Calculated properties

Calculations on Lu2AgSn [Fm-3m] (constrained to the Y2AgSn lattice) with r²SCAN yield a room-temperature resistivity of 69.6 uOhm cm.
Calculations on Sn2S2SeTe [P3m1] with r2SCAN+rVV10 yield a D(E) averaged from about 0.2 eV below to about 0.2 eV above EF of 0.189 states/eV per atom.
Calculations on CsRbHOI [Cm] with r²SCAN yield an E_f of -1.56 eV atom⁻¹.
Calculations on NbRh2Hg [I4/mmm] with r²SCAN yield a V/N of 15.9 Å3/atom.
With HSE06, we obtain for Hg4SnSe5 [I4/mmm] an E_f of -0.18 eV atom⁻¹.
Calculations on Li2LaBiS4 [P2/m] with PBEsol yield a harmonic mean of the directional hole effective masses of 0.384 m₀, a GH of 23.98 GPa, a polycrystalline Young's modulus (Hill) of 61.21 GPa, a highest zone-center phonon frequency of the computed cell of 273.4 cm^-1, a Voigt-Reuss-Hill Poisson ratio ν_VRH of 0.276 and a longitudinal acoustic velocity (polycrystalline average) of 4.049 km/s.
Calculations on CN [Pnnm] ((010)-plane biaxial strain: -3%) with HISS yield a computed minimum direct energy gap of 7.582 eV, an E_strained − E_unstrained of 40.14 meV/atom and a half-trace of the in-plane stress tensor (compression negative) of -37.33 GPa.
With HSE06, we obtain for Pb2MgSe2Te [Immm] an E_f of -0.74 eV atom⁻¹.
Calculations on SnSi3 [R-3m] (constrained to the GeSi3 lattice) with r²SCAN yield a computed band gap Eg of 0.00 eV.
With HSE06+BSE, we obtain for KSnAlF6 [P1] an Eb^exc of the direct-exciton ground state of 1.394 eV, an optical gap (lowest bright exciton) of 4.745 eV and a BSE refractive index at 589 nm of 1.746.
Calculations on Al3In2P4Sb [P1] with rev-vdW-DF2 (remark: doubtful: it includes the strain energy of another functional's geometry) yield a mixing energy relative to In5P4Sb and Al5P4Sb in the I-4 structure of 4.848 meV/atom.
With TPSS, we obtain for Bi2O2Te [I4/mmm] ((001)-plane biaxial strain: -0.8%) a V/N of 20.2 Å3/atom.
Calculations on BeZnPbSiAs4 [I-4] with HSE12 yield a computed band gap Eg of 0.58 eV.
Calculations on CaMgIn4O8 [Pm] with r²SCAN yield a conduction-band effective mass of 0.29 m₀.
Calculations on Ca3Pd2 [Immm] with PET-OMAD-S (machine-learned potential) yield a GH of 16.43 GPa, a polycrystalline Young's modulus (Hill) of 43.89 GPa, a Voigt-Reuss-Hill Poisson ratio ν_VRH of 0.336, a longitudinal acoustic velocity (polycrystalline average) of 3.844 km/s, a vt (polycrystal) of 1.911 km/s and an elastic Debye temperature θD of 219.6 K.
Calculations on Zn2GeSiN4 [I-42m] (-1% uniaxial strain along [001]) with AM05 yield a V/N of 10.7 Å3/atom.